Simulation summary

Calculations on HfPd4Al3 (R-3m) with DFT (r2SCAN) yield a theoretical Eg of 0.00 eV.